Simulation summary

| Compound | Symmetry | Functional | Remark | Result |
|---|---|---|---|---|
| Hf<sub>5</sub>Sn<sub>3</sub>O | P6<sub>3</sub>/mcm, hexagonal | DFT-r2SCAN | - | O 2p PDOS per atom integrated over occupied states 4.9; E<sub>F</sub>-referenced center of mass of the occupied O 2p partial DOS -6.72 eV |
| BaRhZn<sub>2</sub> | R-3m, rhombohedral | DFT-r2SCAN | - | imaginary part of the interband dielectric function at 3 eV 5.8; imaginary part of the interband dielectric function at 5 eV 4.5 |
| Li<sub>2</sub>IrGa | F-43m, cubic | DFT-r2SCAN | - | mean atoms-in-molecules (AIM) charge on Li 0.84 e; mean atoms-in-molecules (AIM) charge on Ir -1.79 e; mean atoms-in-molecules (AIM) charge on Ga 0.11 e |
| NiGa2Te4 | P1 | r2SCAN+rVV10 | - | EFG V<sub>zz</sub> (Ni) 5.81 ×10²¹ V/m²; EFG asymmetry parameter η at the Ni site 0.61; unsigned quadrupole coupling constant (QCC) of Ni 22.8 MHz; highest-frequency Ni NQR line 12.1 MHz |
| TiMoN | P4/nmm | DFT-r2SCAN | - | partial DOS of Ti 3d states at E<sub>F</sub> per eV and Ti atom 0.56; partial DOS of Mo 4d states at E<sub>F</sub> per eV and Mo atom 0.78; partial DOS of N 2p states at E<sub>F</sub> per eV and N atom 0.15 |
| ThSiTe | I4/mmm, tetragonal | r2SCAN+rVV10 | metallic, and in good metals electrons carry most of the heat | K/G 1.69; longitudinal wave speed c<sub>L</sub> 4.23 km/s; S-wave velocity V<sub>S</sub> 2.43 km/s; average sound velocity 2.70 km/s; Debye temperature θ<sub>D</sub> 270 K; minimum lattice thermal conductivity 0.57 W/m-K |
| Co<sub>2</sub>FeGeO<sub>6</sub> | R3, rhombohedral | r2SCAN+U | - | maximum spin moment within an atomic sphere 3.92 μ_B |
| La3Ni6Ga2 | Im-3m | DFT-r2SCAN | - | La 5d PDOS per atom integrated over occupied states 2.5; E<sub>F</sub>-referenced center of mass of the occupied La 5d partial DOS -2.46 eV; La 4f PDOS per atom integrated over occupied states 0.2; E<sub>F</sub>-referenced center of mass of the occupied La 4f partial DOS -1.79 eV; Ni 3d PDOS per atom integrated over occupied states 8.8; E<sub>F</sub>-referenced center of mass of the occupied Ni 3d partial DOS -1.92 eV |
| EuInN | P4/nmm, tetragonal | DFT-r2SCAN | - | partial DOS of Eu 5d states at E<sub>F</sub> per eV and Eu atom 0.13; partial DOS of Eu 4f states at E<sub>F</sub> per eV and Eu atom 1.86; partial DOS of In 5s states at E<sub>F</sub> per eV and In atom 0.045; partial DOS of In 5p states at E<sub>F</sub> per eV and In atom 0.15; partial DOS of N 2p states at E<sub>F</sub> per eV and N atom 0.12 |
| Ag<sub>8</sub>Al | I4/mmm, tetragonal | DFT-r2SCAN | - | formation enthalpy -0.01 eV per atom |
| Sr<sub>2</sub>GeTeSe<sub>5</sub> | Cmc2<sub>1</sub>, orthorhombic | r2SCAN+rVV10 | - | Se 4p PDOS per atom integrated over occupied states 4.8; E<sub>F</sub>-referenced center of mass of the occupied Se 4p partial DOS -2.96 eV |
| SrAuZn | P-6m2, hexagonal | DFT-r2SCAN | - | formation enthalpy -0.62 eV per atom |
| LiMo<sub>2</sub>O<sub>3</sub>(PO<sub>4</sub>)<sub>2</sub> | P2<sub>1</sub>/m, monoclinic | DFT-HSE06 | - | largest sphere-integrated Mo moment magnitude 0.38 μ_B; largest sphere-integrated O moment magnitude 0.13 μ_B |
| MgV<sub>2</sub>Br<sub>6</sub> | C2/m, monoclinic | DFT-HSE06 | - | theoretical direct band gap 4.11 eV |
| Ca<sub>3</sub>GdTi<sub>4</sub>O<sub>12</sub> | Pm, monoclinic | r2SCAN+U | - | ρλ along the worst axis 53.6 ×10⁻¹⁶ Ω m²; transport spin polarisation -100 % |
| Ti<sub>6</sub>TaAl<sub>5</sub> | Cmmm, orthorhombic | DFT-r2SCAN | - | 400–700 nm absorption cross section per volume of a sphere in water in the small-particle limit 14 μm²/μm³; 700–1350 nm absorption cross section per volume of a sphere in water in the small-particle limit 3.7 μm²/μm³ |
| Pd<sub>3</sub>GaSb | P2<sub>1</sub>/m, monoclinic | DFT-r2SCAN | - | width of the photon-energy range with hyperbolic dispersion 0.00 eV; average interband dielectric loss factor ε″ over the 800–2500 nm band 39 |
| CsTi<sub>2</sub>OTe<sub>2</sub> | P4/mmm, tetragonal | r2SCAN+rVV10 | - | nearest-neighbour bond length d(Ti–O) 2.07 angstrom; nearest-neighbour bond length d(Ti–Te) 2.86 angstrom; nearest-neighbour bond length d(Cs–Te) 3.80 angstrom |
| CrB-type YbSi | Cmcm, orthorhombic | DFT-r2SCAN | - | DOS at E<sub>F</sub> 0.99 per eV per atom |
| ScCu<sub>2</sub>Ga<sub>2</sub> | Immm, orthorhombic | DFT-r2SCAN | - | R(450 nm) 44 %; R(550 nm) 46 %; R(633 nm) 53 %; R(650 nm) 54 % |
| MnAu6Ge | I4/mmm | DFT-r2SCAN | - | imaginary part of the interband dielectric function at 3 eV 15; imaginary part of the interband dielectric function at 5 eV 6.2 |
| K<sub>2</sub>ScPuO<sub>6</sub> | Fm-3m, cubic | r2SCAN+U | - | maximum spin moment within an atomic sphere 1.24 μ_B |
| Sc<sub>2</sub>TiGaC | P4/mmm, tetragonal | DFT-r2SCAN | - | formation enthalpy -0.73 eV per atom |
| Sr<sub>2</sub>IrZn | R3m, rhombohedral | r2SCAN+rVV10 | - | Ir 5d PDOS per atom integrated over occupied states 8.8; E<sub>F</sub>-referenced center of mass of the occupied Ir 5d partial DOS -2.04 eV; Zn 3d PDOS per atom integrated over occupied states 10; E<sub>F</sub>-referenced center of mass of the occupied Zn 3d partial DOS -7.25 eV |
| GeVO4 | I41md | r2SCAN+U | - | ΔE<sub>hull</sub> 0.0 meV/atom; density 5.43 g/cc |
| HfAuAl<sub>2</sub> | P4/mmm, tetragonal | DFT-r2SCAN | - | mean atoms-in-molecules (AIM) charge on Hf 1.21 e; mean atoms-in-molecules (AIM) charge on Au -2.13 e; mean atoms-in-molecules (AIM) charge on Al 0.46 e |
| CsRb<sub>2</sub>BiCl<sub>6</sub> | P2<sub>1</sub>/c, monoclinic | r2SCAN+rVV10 | - | nearest-neighbour bond length d(Bi–Cl) 2.71 angstrom; nearest-neighbour bond length d(Rb–Cl) 3.22 angstrom; nearest-neighbour bond length d(Cs–Cl) 3.31 angstrom |
| RbTaWO<sub>6</sub> | Imma, orthorhombic | DFT-r2SCAN | - | cell volume per atom 15.4 Å3/atom |
| Tl<sub>2</sub>SrSiO<sub>4</sub> | Pmn2<sub>1</sub>, orthorhombic | r2SCAN+rVV10 | - | hole DOS effective mass 0.80 m₀; N<sub>V</sub> (300 K) 1.8e+19 per cm³; splitting of the top two valence bands 1.02 eV |
| Pd<sub>3</sub>Zn<sub>2</sub>In | P4/mmm, tetragonal | DFT-r2SCAN | - | density 10.4 g/cc |
| Hf<sub>2</sub>Ru<sub>3</sub>Si<sub>4</sub> | C2/c, monoclinic | DFT-r2SCAN | - | ρλ along the worst axis 69.6 ×10⁻¹⁶ Ω m² |
| La<sub>3</sub>Ni<sub>2</sub>In<sub>4</sub> | C2/m, monoclinic | DFT-r2SCAN | - | In 5s PDOS per atom integrated over occupied states 1.1; E<sub>F</sub>-referenced center of mass of the occupied In 5s partial DOS -5.58 eV; In 5p PDOS per atom integrated over occupied states 2.1; E<sub>F</sub>-referenced center of mass of the occupied In 5p partial DOS -1.89 eV |